Simulation summary

InB3N2P2 (Cm, no. 8); GGA-PBEsol; mean separation ⟨d⟩ between indium and its 2 closest neighbors 2.370 Å
In3GaN2As2 (Pm, no. 6); GGA-PBEsol; mean separation ⟨d⟩ between indium and its 2 closest neighbors 2.184 Å; mean separation ⟨d⟩ between gallium and its 2 closest neighbors 2.100 Å